DFT results

Zn diffusion within the Σ5 symmetric tilt grain boundary with (210) boundary plane and [001] tilt axis in fcc Cu | r2SCAN (remark: this method missed its lab check) | solute segregation energy from the preferred site in bulk copper (negative for binding) -0.16 eV